DFT results

InGaZnO$_{4}$ (P2/m, No. 10), silicon substitutional on gallium adjacent to a gallium-site vacancy, Ga and Zn ordered in rows, charge -2, atom: O with 1 Si at 1.60 Å and 2 Zn at 1.95 to 2.15 Å, 1.6 Å from the defect; HSE06 ΔSCF on r2SCAN geometries (remark: such values missed their lab check); core-level O 1s binding-energy shift (relative to the same site in the perfect crystal) -0.77 eV; core-level O 1s binding-energy shift (relative to the mean over O's sites in the perfect crystal) -0.49 eV
α-cristobalite SiO2(101) with 4.9 single silanols per nm², etch step (*O)3Si(CF3) + HCl(g) → (*O)3SiCl + CHF3(g) (HCl replacing CF3), 1.63 nm² cell; HSE06-D3(BJ)//r2SCAN+rVV10 with a CCSD(T) cluster correction (remark: not checked against measurements); adsorption energy before reaction (negative if bound) -0.28 eV; reaction energy (from the separated reactants to the separated products) -1.37 eV; reaction energy (from the separated reactants to the adsorbed products, before desorption) -1.69 eV; desorption energy of the gaseous product 0.31 eV
P42/nmc tetragonal modification of HfO$_{2}$, film constrained in plane to the (111) net of the polar phase, biaxially strained by -3%, in its own energetically favored orientation; HSE06 on r2SCAN+rVV10 geometries (remark: the same calculation in r2SCAN+rVV10 missed its lab check; the tetragonal cell is distorted, and is tetragonal only on average); energy relative to the polar Pca21 film -54.3 meV per formula unit